{"compound": "amorphous In-Ga-Zn-O (In:Ga:Zn = 3:2:1)", "system": "O atom (bonded to 2 In and 1 Zn; to 2 In, 1 Ga and 1 Zn without the defect; 3.72 Å from the defect) at an O vacancy (charge +2; the missing O was bonded to 2 In, 1 Ga and 1 Zn; nearest metals Ga at 2.0 Å, In at 2.1 Å, Zn at 2.2 Å, In at 2.2 Å and In at 3.4 Å)", "method": "HSE06 on r²SCAN geometries", "remark": "such values missed their lab check; a learned potential made the glass", "¹⁷O NMR quadrupolar coupling parameter C_Q [MHz]": 3.45}
{"compound": "wurtzite GaN with Ca on 8.33% of the cation sites and Si on 8.33% of the cation sites", "system": "(0001) film at +2% biaxial strain, one quasi-random Ga40Ca4Si4N48 cell, lowest unconstrained path found for polarization reversal in 48 formula units", "method": "r2SCAN meta-GGA", "remark": "not checked against measurements", "transition-state energy for polarization switching, relative to the initial polar state [meV per formula unit]": 84.2}
{"compound": "Ti(OH)3–OTi(OH)3 + H3O⁺(aq) (Ti–O acid hydrolysis, TiO2 cluster model)", "system": "1 extra explicit H2O, etchant concentration 1 mol/L, hydrolytic mechanism", "method": "ωB97M-V/SMD//B3LYP-D4", "remark": "this method missed its lab check; the change with temperature is unreliable; the metal has fewer neighbors than in many solids, so may react far more easily than its film; the metal may hold too few waters; with so few waters the barrier may be far off; ωB97M-V's barriers on metals are below measured ones; forms with a further bridge, which can be much lower, were left out", "Gibbs free energy of activation ΔG‡ at 80 °C for the greatest climb from the reactants or any previously reached minimum [kJ mol⁻¹]": 53.3, "lg(k/s⁻¹) per bond from Eyring theory at 80 °C and c(etchant) = 1 mol/L": 5.0, "Gibbs free energy of activation ΔG‡ at 160 °C for the greatest climb from the reactants or any previously reached minimum [kJ mol⁻¹]": 55.9, "lg(k/s⁻¹) per bond from Eyring theory at 160 °C and c(etchant) = 1 mol/L": 6.2}
{"compound": "zincblende ZnS", "space_group": "F-43m, cubic", "system": "hydrogen at an interstitial site, total spin moment of 1 μB in the 0 charge state and 0 μB in the -1 charge state", "method": "DD-r²SCAN", "remark": "one charge is never the lowest (negative U)", "ε(0/-1) − Ev [eV]": 1.95, "Ec − ε(0/-1) [eV]": 1.99}
{"compound": "the transition state of the gas-phase ligand exchange SnH(CH3)3 + AlH3 → SnH2(CH3)2 + AlH2(CH3)", "system": "singlet path", "method": "ωB97X-D3(BJ)", "magnitude of the imaginary vibrational frequency [cm-1]": 216, "tin–aluminum interatomic distance for the additional bond joining the reactants [angstrom]": 2.86, "Sn-Al MBO (additional reactant–reactant bond)": 0.26, "sum of Hirshfeld atomic charges Σq over the fragment from reactant 1 [e]": 0.17}
{"compound": "α-cristobalite SiO2(101) with 4.9 Q³ silanols/nm²", "system": "V atom (in C3H8O2V; bonded to 2 O and H, and to O of the surface) of the adsorbed product of the step O-VO(OiPr)2* → O-VHO(OiPr)* + Me2C=O (earlier: VO(OiPr)3 binds at O-H and loses OiPr as iPrOH), coverage 0.61 × 10¹⁴ cm⁻²", "method": "r²SCAN on r²SCAN+rVV10 geometries", "remark": "the product may have lower forms; less sure, as electrons probably drifted into a level that the hole pulls down", "Bader atomic charge q(V) in the core-hole final state, hole charge counted [e]": 1.73, "Bader electron gain ΔN of the adsorbate in response to core ionization (overestimates the transferred charge)": 0.37}
{"compound": "ZrO2 in the antipolar Pbca structure, dual-substituted on the cation sublattice with 6.25% Mg and 12.5% Ta", "system": "fully relaxed, single Zr26Ta4Mg2O64 SQS", "method": "DFT-LDA", "remark": "not checked against measurements", "calculated E_gap (counting any defect levels) [eV]": 3.2}
{"compound": "reactant complex of the gas-phase protolysis MoO2(acac)2 + HCOOH → MoO2(HCOO)(acac) + Hacac", "system": "singlet; Hacac: acetylacetone (enol), acac: acetylacetonate", "method": "ωB97X-D3(BJ)", "r(Mo–O) of the scissile bond [angstrom]": 2.00, "Mayer bond index of the Mo-O bond that the reaction cleaves": 0.87, "r(H–O) of the scissile bond [angstrom]": 1.00, "Mayer bond index of the H-O bond that the reaction cleaves": 0.89, "distance between the Mo and O atoms that become bonded in the reaction [angstrom]": 4.18, "Mo-O MBO (bond formed on reaction)": 0.00}
{"compound": "a-InGaZnO4 (cooling rate 270 K/ps)", "system": "O atom (of a hydroxyl; neighbours In at 2.12 Å (which has 5 O), Zn at 2.17 Å (5 O), In at 2.37 Å (6 O); H at 0.973 Å; 0.97 Å from the defect) at interstitial H (charge +1; as a hydroxyl; nearest metals Ga at 2.6 Å, Zn at 2.7 Å, In at 2.7 Å, In at 3.0 Å and In at 3.0 Å), broadening of 1 eV, energy axis shifted so the ZnO peak matches experiment", "method": "LAK with a full core hole on r²SCAN geometries", "remark": "not checked against measurements; a learned potential made the glass; includes a lasting rearrangement of the glass", "oxygen K-edge photoabsorption cross section at peak 1 of 3 [Mb]": 1.37, "σ_peak (O K-edge, 2nd of 3 peaks) [Mb]": 0.51, "O K-edge absorption cross section at the 3rd of 3 peaks [Mb]": 0.54}
{"compound": "TiSi2", "space_group": "Cmcm, orthorhombic", "system": "C49-type, a < c < b, sheared along [001] on (010), with the other five stress components relaxed", "method": "r2SCAN meta-GGA", "d(Ti–Si) of the most stretched bond at shear strain γ = 17.5% [angstrom]": 3.056, "d(Ti–Si) of the most stretched bond at shear strain γ = 18.5% [angstrom]": 3.107, "d(Ti–Si) of the most stretched bond at shear strain γ = 19.2% [angstrom]": 3.148, "d(Ti–Si) of the most stretched bond at shear strain γ = 20.1% [angstrom]": 3.197, "d(Ti–Si) of the most stretched bond at shear strain γ = 21% [angstrom]": 3.258}
{"compound": "In-Zn-O in the amorphous phase (In:Zn at. ratio 5:1)", "system": "In atom (bonded to 5 O; to 6 O without the defect; 2.41 Å from the defect) at an O vacancy (charge +2; the missing O was bonded to 4 In; nearest metals In at 2.2 Å, In at 2.2 Å, In at 2.4 Å, In at 2.4 Å and In at 3.0 Å)", "method": "LAK on r²SCAN geometries", "remark": "such values missed their lab check, which had only other elements; a learned potential made the glass", "quadrupole coupling constant C_Q of ¹¹⁵In [MHz]": 215}
{"compound": "YAG (Y3Al5O12)", "space_group": "Ia-3d, cubic", "system": "substitutional carbon on the oxygen site", "method": "r2SCAN meta-GGA", "remark": "this charge state isn't settled", "Bader charge of the C atom in charge state +6 [e]": 2.32}
{"compound": "clean W(110)", "system": "reaction NH2* → NH* + H* (ligand's decomposition on a metal; following NH3 → NH2* + H), surface cell area 1.13 nm²", "method": "RPBE//r²SCAN+rVV10", "remark": "not checked against measurements", "E_rxn [eV]": -0.80, "ΔE to the best-site product found [eV]": -0.85}
{"compound": "beta-Ga2O3", "space_group": "C2/m, monoclinic", "system": "vacancy–titanium complex (V_Ga–Ti_Ga), charge +1, spin 1/2, on the Ga site with 4 O at a mean 1.84 Å and the Ga site with 4 O at a mean 1.84 Å, about C2 symmetry, nucleus: Ga with 6 O at 1.91 to 2.09 Å, 4.48 Å from the atom with the most spin, mean of 2 alike", "method": "r²SCAN on HSE06 geometries", "remark": "the ground state is unsure; may be spin-contaminated", "e²qQ/h for ⁶⁹Ga [MHz]": -13.2, "spin density integrated over the atom's Voronoi cell [electrons]": 0.004}
{"compound": "gaseous ZrF2I2", "method": "ωB97X-D3(BJ)", "dipole moment [D]": 0.36}
{"compound": "Si", "system": "nitrogen–boron complex (N_Si–B_Si), total spin moment of 0 μB in the 0 charge state and 1 μB in the -1 charge state", "method": "HISS", "remark": "such values missed their lab check", "spectral width of the emission at T = 0 K (h⁺ capture, initial q = -1) [eV]": 0.15}
{"compound": "In-Zn-O in the amorphous phase (In:Zn at. ratio 1:2)", "system": "H atom (of a hydroxyl; nearest O at 0.974 and 2.08 Å; its O has Zn at 2.07 Å (which has 4 O), In at 2.17 Å (5 O), Zn at 2.21 Å (4 O)) at an O vacancy holding two H (charge +2; as one H on metal and a hydroxyl; the missing O was bonded to 2 In and 2 Zn; nearest metals In at 2.1 Å, Zn at 2.1 Å, Zn at 2.4 Å, In at 2.8 Å and Zn at 3.0 Å)", "method": "HSE06 on r²SCAN geometries", "remark": "such values missed their lab check, which had only other elements; a learned potential made the glass", "nuclear quadrupole coupling constant C_Q of ²H [MHz]": 0.271, "ηQ": 0.03}
{"compound": "bixbyite In2O3", "space_group": "Ia-3, cubic", "system": "substitutional magnesium on the indium site, indium site having 6 oxygen neighbours, mean distance 2.19 Å, excess of spin-up over spin-down worth 2 μB at charge +1 and 1 μB at charge 0", "method": "DD-r²SCAN", "remark": "the same atoms are lower as another defect; such values missed their lab check", "ħΩ (charge +1, +1/0 configuration coordinate) [meV]": 25, "structural relaxation energy of the q = 0 state from the atomic positions of the q = +1 state [eV]": 1.38, "electron–phonon coupling strength (Huang–Rhys factor) in charge state 0, from the geometry of charge state +1": 43, "ħΩ (charge 0, +1/0 configuration coordinate) [meV]": 29, "spectral width of the emission at T = 0 K (e⁻ capture, initial q = +1) [eV]": 0.41}
{"compound": "W migration in bulk Mo", "method": "DFT (PBEsol)", "remark": "the same calculation in r2SCAN missed its lab check", "activation energy for diffusion (including any defect formation energy) [eV]": 4.47}
{"compound": "wurtzite GaN co-doped with Be (16.7% of cation sites) and Ge (16.7% of cation sites)", "system": "zero stress, single Ga32Be8Ge8N48 SQS, homogeneous polarization switching via the nonpolar h-BN-like phase", "method": "r²SCAN+rVV10", "VTS per cation [Å³]": 21.30, "transition-state c/a ratio": 1.495, "calculated E_gap (at the transition state) [eV]": 1.4}
{"compound": "gas-phase dissociation NbF4(NHtBu) → NbF4 + NHtBu", "method": "ωB97M-V//ωB97X-D3(BJ)", "remark": "not checked against measurements", "BDE(0 K) [eV]": 3.27}
{"compound": "net reaction Ni(CH2CHCH2)2(gas) + 12 O3(gas) → Ni(solid) + 6 CO2(gas) + 5 H2(gas) + 12 O2(gas)", "method": "rev-vdW-DF2", "remark": "this method missed its lab check, putting depositions too far uphill", "electronic contribution to the reaction energy [eV]": -40.27, "reaction free energy at 200 °C with each gas at 1 bar [eV]": -47.11, "reaction free energy at 300 °C with each gas at 1 bar [eV]": -48.42, "reaction free energy at 400 °C with each gas at 1 bar [eV]": -49.71}
{"compound": "monoclinic ZrO2", "space_group": "P21/c, monoclinic", "system": "substitutional sulfur on the oxygen site, charge -1, spin 1/2, on the O site with 3 Zr at a mean 2.09 Å, about C1 symmetry, nucleus: Zr with 7 O at 2.03 to 2.32 Å, 4.0 Å from the atom with the most spin", "method": "r²SCAN on HSE06 geometries", "remark": "not checked against measurements; the sign means little, as η is near 1", "⁹¹Zr nuclear quadrupole coupling constant (NQCC) [MHz]": -27.3}
{"compound": "clean (-111) facet of m-HfO2", "system": "reaction Hf(acac)3* + Hacac(g) → Hf(acac)4* + H* (on O) at a top Hf atom (originally bonded to 6 O), surface unit cell of 1.31 nm²", "method": "rev-vdW-DF2//r²SCAN+rVV10", "remark": "not checked against measurements; a state may be metastable; crowded by its periodic images", "ΔE of ligand uptake [eV]": -0.89}